With r²SCAN, we obtain for tetragonal ScBa₂NbO₆ [P4/mmm, No. 123] (+1.6% biaxial strain in the (001) plane, other dimensions held) a mean NN distance of 2.193 angstrom, a smallest first-neighbour distance of scandium of 2.091 angstrom and a longest Sc–neighbour distance in the first coordination sphere of 2.217 angstrom.
Calculations on a sheet of PtZrTiS6 (+1.5% biaxial strain in its plane) with r²SCAN yield a mean NN distance of 2.440 angstrom, an out-of-plane distance between the outermost atoms of 2.793 angstrom, a smallest first-neighbour distance of sulfur of 2.421 angstrom and a longest S–neighbour distance in the first coordination sphere of 2.574 angstrom.
With PBE, we obtain for a sheet of InGaSe2 (-1.5% biaxial strain in its plane) a mean NN distance of 2.577 angstrom, an out-of-plane distance between the outermost atoms of 5.181 angstrom, a smallest first-neighbour distance of gallium of 2.523 angstrom and a longest Ga–neighbour distance in the first coordination sphere of 2.641 angstrom.
With PBE, we obtain for tetragonal Pb₅SSeTe₃ [I4mm, No. 107] (+1.6% uniaxial strain along [001], other dimensions held) a mean NN distance of 3.045 angstrom, a smallest first-neighbour distance of selenium of 2.919 angstrom and a longest Se–neighbour distance in the first coordination sphere of 3.434 angstrom.
With PBEsol, we obtain for monoclinic HfZr₂N₃ [C2/m, No. 12] (+4.5% shear strain between [100] and [010]) a mean NN distance of 2.229 angstrom, a smallest first-neighbour distance of hafnium of 2.211 angstrom and a longest Hf–neighbour distance in the first coordination sphere of 2.271 angstrom.
Calculations on orthorhombic TiSi [Cmmm, No. 65] (+3% biaxial strain in the (001) plane, other dimensions held) with LDA yield a mean NN distance of 2.638 angstrom, a smallest first-neighbour distance of silicon of 2.638 angstrom and a longest Si–neighbour distance in the first coordination sphere of 2.824 angstrom.
Calculations on Ti3NbC4 [P-43m] (+2% uniaxial strain along [110], other dimensions held) with LDA yield a mean NN distance of 2.033 angstrom, a smallest first-neighbour distance of titanium of 2.032 angstrom and a longest Ti–neighbour distance in the first coordination sphere of 2.040 angstrom.
Calculations on brookite TiO2 [Pbca] (+1% biaxial strain in the (001) plane, other dimensions held) with PBEsol yield a mean NN distance of 1.886 angstrom, a smallest first-neighbour distance of oxygen of 1.865 angstrom and a longest O–neighbour distance in the first coordination sphere of 2.072 angstrom.